BaCr2P4O14 in P-1, no. 2; r²SCAN+U shifted to the HSE06 gap; refractive index at long wavelengths: 1.67; electronic permittivity: 2.79; refractive index at 589 nm: 1.69; birefringence at long wavelengths: 0.032; birefringence at 589 nm: 0.035; Abbe number: 54
NpSr2Cs2O6 in C2/m, no. 12; r²SCAN+U; electrons per atom (filled shells, O 2p): 4.9; band centre from the valence band top (filled shells, O 2p): -1.50 eV
Co5Ti6 in Cmmm, no. 65; r2SCAN meta-GGA; electrons per atom (filled shells, Ti 3d): 2.9; band centre from the Fermi level (filled shells, Ti 3d): -2.20 eV; electrons per atom (filled shells, Co 3d): 7.8; band centre from the Fermi level (filled shells, Co 3d): -2.59 eV
VRbCs2Br6 in Fm-3m, no. 225; r²SCAN+U+rVV10 shifted to the HSE06 gap; onset of direct absorption at 10 per μm: 3.70 eV; direct absorption at 589 nm: 0.00 per μm; efficiency of an ideal solar cell 0.5 μm thick by direct absorption: 2.9 %
NiY2Si in P21/m, no. 11; r2SCAN meta-GGA; interband ε2 (0.5 eV): 26; interband ε2 (0.75 eV): 36; interband ε2 (1 eV): 40; interband ε2 (1.25 eV): 26; interband ε2 (1.5 eV): 21; interband ε2 (2 eV): 17
GaNi6Sc2 in C2/m, no. 12; r2SCAN meta-GGA; elastic constant (C11): 244 GPa; elastic constant (C12): 118 GPa; elastic constant (C13): 98.6 GPa; elastic constant (C22): 236 GPa; elastic constant (C23): 138 GPa; elastic constant (C33): 216 GPa
PtIrCa4 in C2/c, no. 15; r2SCAN meta-GGA; mean Bader charge (Ca): 1.22 e; mean Bader charge (Ir): -2.28 e; mean Bader charge (Pt): -2.60 e
Co3Nb in P63/mmc, no. 194; r2SCAN meta-GGA; resistivity times mean free path along worst axis: 22.2 ×10⁻¹⁶ Ω m²